Computed values

Crystal & Symmetry & Functional & Shear modulus of elasticity [GPa] & Young's modulus [GPa] \\
\hline
monoclinic scandium zirconium oxide (Sc$_4$ZrO) & C2/c & r2SCAN & 46 & 117 \\